Calculated properties

compound, space group, case, theory, remark, result
α-Ga4GeO8, C2/m, "interstitial H, in the growth that favours it most", r²SCAN with HSE06 band edges, -, defect formation energy at mid-gap -0.02 eV
cubic inverse perovskite Ca3SiO (110) surface, -, "outermost layer a half layer of Ca, subsurface CaSiO", r2SCAN meta-GGA, "The ionisation energy lies outside the usual range, so it may be wrong", outward relaxation of surface Ca atoms relative to the slab center -0.44 Å
Al1 Cu1 S1 Te1, Cc, self-trapped electron polaron, r2SCAN meta-GGA, no self-trapped carrier was found, trapping energy E_trap 0.00 eV
m-HfO2, -, defect pair of lanthanum substituting for hafnium and strontium substituting for hafnium, HSE06 hybrid DFT, the host may rearrange around La_Hf–Sr_Hf(0), net spin moment at charge 0 1 μ_B
Ho3GaS6, Cmc21, "(110) surface, ending in S over Ho, S and S, from the bulk band edges", HSE06 hybrid DFT, 4f levels left out, valence band maximum below the vacuum level 6.43 eV
InNbO4, P2/c, "interstitial O, in the growth that favours it most", r²SCAN with HSE06 band edges, further charges may be stable, defect formation energy at mid-gap 2.88 eV
Sr2PtCuP2, P-6m2, "(10-11) surface, ending in Sr over Pt", r2SCAN meta-GGA, -, work function φ 2.67 eV
wurtzite AlN, -, defect pair of scandium substituting for aluminum and hydrogen in an interstitial position, r2SCAN meta-GGA, -, pairing energy (positive means attraction) for Sc_Al[0] + H_i[+] -> (Sc_Al–H_i)[+] 0.47 eV; pairing energy (positive means attraction) for Sc_Al[0] + H_i[-] -> (Sc_Al–H_i)[-] 0.52 eV